DFT results

| formula | symmetry | case | method | result |
|---|---|---|---|---|
| SnBi2Sb2Te7 | P-3m1, #164 | neutral Sn on the Bi site, 36-atom cell | PBE+D3(BJ) | mean outward shift of the defect site's first shell of neighbours -0.018 Å; largest shift of a host atom 0.053 Å |
| titanium niobium nitride (TiNbN2) | I41/amd, #141 | (001)-oriented surface, 4.3 Å film | PET-OMAD-S (machine-learned potential) | surface energy 1.12 J/m² |
| β-cristobalite silica | I-42d, #122 | substitutional Ag impurity at the Si site, 1 in 8 | PBE | net spin moment of the cell 2.998 μB; largest spin moment on one atom 0.805 μB |
| Si2GeN4 | P21/m, #11 | neutral O interstitial, 28-atom cell | PBEsol | calculated widest gap near the Fermi level 3.441 eV; calculated gap between filled and empty levels 3.441 eV |
| half-Heusler ScNiSb | - | substitutional Co impurity at the Ni site, 1 in 16 | PBEsol | lattice constant a 6.031 Å; mean distance from the doped site to its 8 nearest neighbours 2.588 Å; change in volume per atom -0.006 % |
| InSe | R3m | sheet, 1 layer | LDA | energy of formation -0.46 eV per atom |
| hafnium titanium nitride (HfTi2N3) | P-3m1, #164 | - | PBE | energy of formation -1.72 eV per atom |
| ordered Zr0.5Ti0.5C | P4/mmm, #123 | - | PBE | energy of formation -0.83 eV per atom |